Calculated properties

At the r²SCAN+rVV10//rev-vdW-DF2 level, the reaction SiCH3* + H* → CH4* + Si* on Si-terminated TiSi(210) (axes b < c < a) (remark: not checked against measurements) shows a ΔE_rxn (species adsorbed separately) of -0.17 eV. According to HSE06 ΔSCF on r²SCAN+rVV10 geometries, an N atom (bonded to 2 H and N, and to Al of the surface) of intact adsorbed N2H4 on OH-terminated amorphous Al2O3 (7.2 OH nm⁻²) (adsorption density 0.90 nm⁻²) (remark: one small patch, and a learned potential made the glass; the surface is metastable, as it has a lower form) has a binding energy Eb of the nitrogen 1s level with respect to the vacuum level of the surface without adsorbates (calibrated to one measured line) of 407.13 eV. At the r²SCAN on HSE06 geometries level, a germanium self-interstitial in zinc blende SiGe (an ordered alloy, charge +1, spin 1/2, about Cs symmetry, nucleus: Si with 4 Ge at 2.42 to 2.44 Å, 2.84 Å from the atom with the most spin) (remark: this charge is never the stable one) shows an atomic spin population (Voronoi partitioning) of 0.010 electrons. According to r²SCAN+rVV10, a surface W atom (bonded to 10 W, and to Cl of the adsorbate; level with the adsorbate-free surface's top heavy atom; one of 9 alike) beside reacted MoCl5 (split into Cl2Mo (on W) and 3 × Cl (on W)) on adsorbate-free W(110) (adsorption density 0.88 nm⁻²) (remark: other products may be lower) has a minimum bond distance r_min(W–W) of 2.67 angstrom, a maximum bond distance r_max(W–W) of 3.17 angstrom and a length of the W-Cl bond to the adsorbed species of 2.61 angstrom. According to HSE06 ΔSCF on r²SCAN+rVV10 geometries, an N atom (in a molecule with no bond to the surface; bonded to H and 2 Si; accepting an H bond from O, donating an H bond to O) of intact adsorbed SiMe3(NHSiMe3) on amorphous SiO2 with 4.1 OH per nm² (coverage 0.69 per nm²) (remark: its lab check passed, but had no case like this; one small patch, and a learned potential made the glass; the surface is metastable, as it has a lower form) has a binding energy Eb of the nitrogen 1s level with respect to the vacuum level of the surface without adsorbates (calibrated to one measured line) of 403.27 eV. According to LAK + Boltzmann transport with a constant mean free path, Ni3Sn-type MoRh3 (cell and coordinates from the r²SCAN meta-GGA) (remark: the same calculation in r2SCAN missed its lab check) has an apparent Hall density at T = 295 K based on the magnitude of the average RH of 6.61 ×10²² cm⁻³ and a Hall mobility per nanometre of carrier mean free path (T = 295 K) of 1.05 cm2/V·s. At the optB88-vdW//rev-vdW-DF2 level, N2H4* + Cl* → NH2NH* + HCl* on Mo(111) (remark: the same calculation in rev-vdW-DF2 missed its lab check; freeing the products takes more than this barrier; a reactant or product has no intact minimum) shows an E_act vs. separately adsorbed reactants of 1.34 eV. According to RPBE//rev-vdW-DF2, acac ligand loss from Zn(acac)* to give Zn* + acac* on Co(0001) (acac: acetylacetonate) (remark: the saddle is mainly another motion than the bond's breaking) has an ETS − EIS, with the adsorbed reactant as initial state of 1.46 eV. According to DD-PBE0 + transition-state theory with r²SCAN prefactors, amorphous InGaZnO4 with an O vacancy, quenched at a rate of 3 K/ps (realization no. 4 of the 168-atom cell) (remark: a learned potential made the glass; not checked against measurements) has a lg(D / cm² s⁻¹) at 300 °C, Fermi level at EC, with trapping at charge 0 of -19.1. According to ωB97M-V with measured sublimation enthalpies and rev-vdW-DF2's formation energy of the solid, the reaction 2 RuH2(PF3)4(g) + 3/2 Si2H6(g) → Ru2Si3(s) + 8 PF3(g) + 13/2 H2(g) (remark: this method missed its lab check) has a ΔH_rxn(298 K) of 0.07 eV. According to binary-encounter-Bethe (BEB) theory on Hartree-Fock orbitals with an ωB97M-V threshold, gaseous RuI2(CO)4 (name: tetracarbonyldiiodoruthenium) (remark: not checked against measurements; Hartree-Fock's electronic state may differ from DFT's) has an electron-impact ionisation rate coefficient for Maxwellian electrons at kT = 2 eV of 1.3e-15 m³/s, an electron-impact ionisation rate coefficient for Maxwellian electrons at kT = 3 eV of 8.1e-15 m³/s, an electron-impact ionisation rate coefficient for Maxwellian electrons at kT = 5 eV of 4.3e-14 m³/s and an electron-impact ionisation rate coefficient for Maxwellian electrons at kT = 10 eV of 1.9e-13 m³/s. At the r²SCAN+rVV10//rev-vdW-DF2 level, the reaction TaBr* + H* → Ta* + HBr* on N-terminated ε-TaN(10-11) (remark: the same calculation in rev-vdW-DF2 missed its lab check; a much lower path may exist; no saddle, and the path may rise further) shows a maximum energy along the proposed reaction path, relative to the separately adsorbed reactants of 4.45 eV. According to r²SCAN+rVV10, a surface Ir atom (bonded to 9 Ir, and to Cl of the adsorbate; level with the adsorbate-free surface's top heavy atom; one of 5 alike) beside reacted WCl6 (split into Cl5W (on Ir) and Cl (on Ir)) on adsorbate-free Ir(111) (adsorption density 0.98 nm⁻²) (remark: other products may be lower) has a minimum bond distance r_min(Ir–Ir) of 2.64 angstrom, a maximum bond distance r_max(Ir–Ir) of 2.76 angstrom and a length of the Ir-Cl bond to the adsorbed species of 2.47 angstrom. According to PBEsol ΔSCF on r²SCAN+rVV10 geometries, a surface Hf atom (bonded to 6 O, and to Cl of the adsorbate; 1.8 Å below the adsorbate-free surface's top heavy atom; one of 3 alike) beside reacted ZrCl4 (split into Cl3Zr (on Hf and O) and Cl (on Hf)) on hydroxylated (-111) surface of monoclinic HfO2 with 2.3 terminal and 2.3 bridging OH groups per nm² (adsorption density 0.76 nm⁻²) (remark: its lab check passed, but had no case like this; other products may be lower; less sure for a transition metal in a compound) has a ΔBE(Hf 4f7/2) vs. the substrate peak of 0.08 eV. According to r²SCAN+rVV10, HfO2:(Al,Ta) in the polar Pca2₁ phase, on 6.25% and 6.25% of cation sites respectively ((001) film, biaxial strain ε = -2%, one quasi-random cation arrangement in a Hf28Al2Ta2O64 cell) (remark: not checked against measurements) has a unit-cell edge length a of 5.129 angstrom, a b-axis lattice parameter of 4.880 angstrom and a c of 5.087 angstrom. At the r²SCAN ΔSCF level, an arsenic–vacancy defect pair (As_Ge–V_Ge) in argutite (GeO2) (charge -3, atom: O with 1 As at 1.71 Å and 1 Ge at 1.81 Å, 1.7 Å from the defect) (remark: such values missed their lab check) shows a ΔEB(O 1s) relative to the perfect crystal of -1.79 eV, an initial-state term of ΔEB(O 1s) (defective minus perfect crystal) of -1.92 eV and a final-state contribution to the O 1s core-level shift relative to the perfect crystal of 0.13 eV. According to r2SCAN, the 14 O atoms (those within 4 Å of the defect) at an O vacancy (charge +2; the missing O was bonded to 1 Ga and 3 Zn; nearest metals Ga at 2.1 Å, Zn at 2.2 Å, Zn at 2.2 Å, Zn at 2.2 Å and Ga at 3.0 Å) in amorphous Ga-Zn oxide (Ga:Zn = 1:1) (remark: not checked against measurements; a learned potential made the glass; includes a lasting rearrangement of the glass; without the cell's charged background, about 0.2 eV higher per unit of positive charge) has an average initial-state O 1s core-level binding energy shift relative to the same atoms in the defect-free structure of 0.15 eV. According to r²SCAN+rVV10, the reaction Ta-O + NH3 → Ta-NH2 + H-O of one molecule with one Ta-O bond in amorphous Ta2O5 (at one 2.02 Å bond picked as typical, with the attacked Ta bonded to 6 O, and the leaving O to 2 Ta at an angle of 167° to the bond) (remark: barely checked against measurements; a learned potential made the glass; other bonds change too; probably about 0.2 eV too low, to judge by coupled cluster on molecules; the search is unsure in glasses with a metal; includes the molecule's move from another atom, where it may react more easily; the attacked bond doesn't fully break; a higher saddle may lie on the way) has a barrier height from the molecule's lowest-energy configuration adjacent to the bond of 2.66 eV. According to rev-vdW-DF2, the elementary step SiH2Cl2* + * → SiH2Cl* + Cl* on Rh(211) (remark: not checked against measurements; a bond is so stretched that an adsorbate may be little more than its pieces) has a ΔE_rxn (species adsorbed separately) of -2.21 eV. At the rev-vdW-DF2 level, a 4-layer stack of InSe in AbbA BccB CbbC BccB stacking (stacking sequence read from the bottom up, capital letters denote anions) (remark: not checked against measurements) shows a lattice parameter fixed to that of the isolated monolayer of 4.035 angstrom, a binding energy per interface between layers of 15.63 meV/Å², an electrostatic potential difference (vacuum above minus vacuum below) of -8.5 mV and an out-of-plane dipole moment per unit area P_2D (positive upward) of -0.075 pC/m. According to r2SCAN, an O atom (bonded to 1 Ga and 2 Zn at 1.86 to 2.06 Å) in amorphous In-Ga-Zn-O (In:Ga:Zn = 1:1:2) (melt-quench model no. 3, without defects) (remark: such values missed their lab check; a learned potential made the glass) has a ¹⁷O QCC (C_Q) of 3.70 MHz and an asymmetry ηQ of the quadrupole coupling tensor of 0.66. According to DD-RSH-CAM, a zinc-for-aluminum substitution in ScAl7N8 [Cm] (alloy with ordered site occupancy, 2a crystallographic site with 4 adjacent nitrogen atoms, 1.91 Å away on average) (remark: a lower state may be missing; the carriers may be the host's own; a charge may not be stable; this method missed its lab check) has an ε(+1/0) − Ev of 0.22 eV and an Ec − ε(+1/0) of 5.80 eV. According to r²SCAN+rVV10 + harmonic transition-state theory on rescaled r²SCAN geometries and vibrations, sulfur diffusing interstitially in TiAl [P4/mmm] (along the fastest direction [001], p(S2) = 1 bar, assuming a dilute solution and no compound formation) (remark: not checked against measurements; run without spin, though r2SCAN would give the crystal moments; beyond the dilute limit, so only a formal value) has a common logarithm of the permeability coefficient in atoms per metre per second at 100 °C of -4.8. According to ωB97M-V//PBE0-D3(BJ), the gas-phase reaction SiH3(tBu) → SiH4 + Me2C=CH2 (remark: not checked against measurements) has a ΔH‡_298K for a single step of 358.6 kJ mol⁻¹, a Gibbs free energy of activation at 298 K and 1 bar (one step) of 358 kJ mol⁻¹, a Gibbs free energy of activation at 500 K and 1 bar (one step) of 357 kJ mol⁻¹ and a Gibbs free energy of activation at 700 K and 1 bar (one step) of 357 kJ mol⁻¹.